Simulation summary

| crystal | symmetry | theory | result |
|---|---|---|---|
| C24H32N6NiO12 | P-1 | HSE06 | calculated band gap 4.15 eV |
| ThSc2 | R-3m | r2SCAN | electrons per atom (filled shells, Th 6d) 3.3; band centre from the Fermi level (filled shells, Th 6d) -1.56 eV; electrons per atom (filled shells, Th 5f) 0.5; band centre from the Fermi level (filled shells, Th 5f) -0.71 eV; electrons per atom (filled shells, Sc 3d) 1.7; band centre from the Fermi level (filled shells, Sc 3d) -0.88 eV |
| CsK2LaV2O8 | P21/m | r2SCAN shifted to the HSE06 gap | refractive index at 589 nm (along b) 1.89; refractive index at 589 nm (at 39° from a) 1.90; refractive index at 589 nm (at 37° from c) 1.92 |
| CsCrSnCl6 | P312 | r2SCAN+U+rVV10 | magnetic moment 0.00 μB/atom |
| La3P2Se | Immm | r2SCAN+rVV10 | interband ε2 (0.5 eV) 0.68; interband ε2 (0.75 eV) 0.31; interband ε2 (1 eV) 0.18; interband ε2 (1.25 eV) 0.15; interband ε2 (1.5 eV) 0.10; interband ε2 (2 eV) 3.4 |
| CsRbPbBr4 | I4mm | r2SCAN+rVV10 | formation energy -1.57 eV/atom |
| La6PtTe5 | C2/m | r2SCAN+rVV10 | formation energy -1.74 eV/atom |
| RhPd14Sb | Amm2 | r2SCAN | nearest neighbours (Pd–Pd) 2.76 Å; nearest neighbours (Pd–Sb) 2.76 Å; nearest neighbours (Rh–Pd) 2.76 Å |